First-principles data

compound & system & functional & remark & result \\
\hline
the reaction Mo(NH2)Cl* → Mo(NH2)* + Cl* on Mo/N-terminated β-Mo2N(001) & - & harmonic transition-state theory on RPBE//rev-vdW-DF2 & - & log₁₀(k_−1/s⁻¹), reverse step, per site with θ = 1 for each reacting adsorbate, T = 300 °C 12.6 \\
the gas-phase reaction HfI4 + SiH(OSiH3)3 → Hf(Si(OSiH3)3)I3 + HI & second reactant: a molecular model of a hydride; surface modeled: silica & transition-state theory with Eckart tunneling on ωB97M-V//ωB97X-D3(BJ) & not checked against measurements; another of the model's groups binds in the highest saddle, which may lie too low & log10(k_∞/k_coll) at 100 °C -31.0; log10(k_∞/k_coll) at 200 °C -25.7; log10(k_∞/k_coll) at 300 °C -22.2; log10(k_∞/k_coll) at 400 °C -19.7 \\
polar orthorhombic (Pca2_1) ZrO2, Al on 6.25% of cation sites, Ge on 3.12% of cation sites, compensating O vacancies on 1.56% of O sites & stress-free, one quasi-random Zr29Al2GeO63 cell, single domain, axis 1 the long one and 3 along the polarization as counted from fluorite & r2SCAN meta-GGA & not checked against measurements; the polar phase is strongly distorted & C44 69 GPa; C55 39 GPa; C66 74 GPa \\
an O vacancy in amorphous In-Ga-Zn oxide (In:Ga:Zn = 1:1:2) & 162-atom sample no. 4 & HISS & a learned potential made the glass; not checked against measurements & E_c − E(+2/0), lowest-energy site for each charge state 0.40 eV \\
loss of I⁻ from SnHI3 on gas-phase electron attachment to leave neutral SnHI2 & - & B2GP-PLYP-D3(BJ)//ωB97X-D3(BJ) & not checked against measurements & thermochemical threshold E_th(0 K) -0.41 eV \\
gaseous SiClI3 & name: chlorotriiodosilane & CCSD(T)//ωB97X-D3(BJ) & not checked against measurements & ionization energy (adiabatic, cation rearranged) 9.31 eV; EA_vert 0.52 eV; EA_ad 1.61 eV; anion vertical detachment energy 2.59 eV \\
single oxygen vacancy with 2 extra H near the amorphous SiO2/amorphous InGaZnO4 heterointerface (model 2) & 1.3 Å into the amorphous InGaZnO4 from interface 2 & r2SCAN meta-GGA & one site in one model; a lower structure may be missing; not checked against measurements & dissociation energy into 2 separate interstitial H atoms 5.0 Å into amorphous InGaZnO4 (positive if bound), Fermi level at the conduction band minimum of amorphous InGaZnO4 0.10 eV \\
B-doped wurtzite GaN with B on 16.7% of cation sites & stress-free, one quasi-random Ga40B8N48 cell & r²SCAN+rVV10 & - & effective coordination number (ECN) of Ga 4.0; average bond distance of Ga to its bonded neighbors 1.934 Å; effective coordination number (ECN) of B 3.8; average bond distance of B to its bonded neighbors 1.625 Å; effective coordination number (ECN) of N 3.4; average bond distance of N to its bonded neighbors 1.828 Å \\